First-principles data

DFT-PBE gives rhombohedral CoAl3 (R-3m) a lowest optical phonon at the zone centre (negative if imaginary) of 109.8 cm⁻¹.
DFT-PBE predicts that orthorhombic Ta2O5 (Cmmm) (uniaxially strained by +1.5% along [100]) has a lowest optical phonon at the zone centre (negative if imaginary) of -25.59 cm⁻¹, a mean electronic relative permittivity of 5.475 and a long-wavelength refractive index (mean over directions) of 2.340. When unstrained Ta2O5 (phase not stated) is measured, the electronic permittivity is 4.84 (from refractive index squared) and the refractive index is 2.27 (at 488 nm).
GFN1-xTB (tight binding) predicts that trigonal Si2CGe (P3m1) (uniaxially strained by -1.2% along [0001]) has a lowest optical phonon at the zone centre (negative if imaginary) of 99.79 cm⁻¹.
DFT (LDA) predicts that tetragonal Zr2CN (P4/mmm) has a lowest optical phonon at the zone centre (negative if imaginary) of 219.8 cm⁻¹.
DFT-PBEsol gives orthorhombic PtAg4 (Immm) a lowest optical phonon at the zone centre (negative if imaginary) of 60.50 cm⁻¹.
DFT (LDA) gives trigonal Al2NP (P3m1) a lowest optical phonon at the zone centre (negative if imaginary) of 149.7 cm⁻¹.
SevenNet-0 (machine-learned potential) gives monoclinic SnCSi2O8 (C2) a lowest optical phonon at the zone centre (negative if imaginary) of 88.73 cm⁻¹.
DFT-r2SCAN gives tetragonal AlCu (P4/mmm) (+2% (110) biaxial strain) a lowest optical phonon at the zone centre (negative if imaginary) of 214.8 cm⁻¹.
DFT-r2SCAN predicts that β-LiAl has a lowest optical phonon at the zone centre (negative if imaginary) of 274.4 cm⁻¹.
DFT-PBE predicts that L12 Au3Ni has a lowest optical phonon at the zone centre (negative if imaginary) of 81.80 cm⁻¹.
GFN1-xTB (tight binding) predicts that α-Ti (P63/mmc) (+1.5% biaxial strain in the (0001) plane, other dimensions held) has a lowest optical phonon at the zone centre (negative if imaginary) of 150.8 cm⁻¹.
SevenNet-l3i5 (machine-learned potential) predicts that tetragonal WGe2 (I4/mmm) has a lowest optical phonon at the zone centre (negative if imaginary) of 121.8 cm⁻¹.
PBEsol+D3 predicts that rhombohedral SrMgSe2 (R-3m) (-0.75% (0001) biaxial strain) has a lowest optical phonon at the zone centre (negative if imaginary) of 123.4 cm⁻¹.
DFT-PBEsol gives tetragonal Ga2AlN3 (I-4m2) a lowest optical phonon at the zone centre (negative if imaginary) of 173.3 cm⁻¹, a mean electronic relative permittivity of 5.404, a long-wavelength refractive index (mean over directions) of 2.325 and a birefringence (extraordinary less ordinary index) of -0.008.
DFT-PBEsol gives rhombohedral Y3AlO6 (R3) a lowest optical phonon at the zone centre (negative if imaginary) of 159.7 cm⁻¹.
PBE+D4 gives trigonal ordered CdS0.5Te0.5 (P3m1) (+3% (0001) biaxial strain) a lowest optical phonon at the zone centre (negative if imaginary) of 30.06 cm⁻¹.